Computed values

According to r2SCAN, the (010) surface of Ba4CaCuSi8B4O28 (space group No. 42) (remark: perhaps lowered by a distortion) has an E_surf of 1.18 J/m2.